Computed values

Within DFT-r2SCAN, a defect pair of a lattice vacancy and an interstitial F atom (V(Ge)–F(i)) in diamond-cubic Ge (defect charge -3, lattice constants taken from experiment) is found to have a ⟨q_Bader⟩ over 3 Ge atoms at 2.3 Å from the defect centre of 0.15 e, a Bader charge on a single Ge atom at 2.4 Å from the defect centre of 0.51 e, a Bader charge on a single Ge atom at 3.6 Å from the defect centre of -0.02 e, a ⟨q_Bader⟩ over 4 Ge atoms at 3.7 Å from the defect centre of -0.01 e, a Bader charge on a single Ge atom at 3.9 Å from the defect centre of -0.03 e and a ⟨q_Bader⟩ over 3 Ge atoms at 4.0 Å from the defect centre of -0.02 e.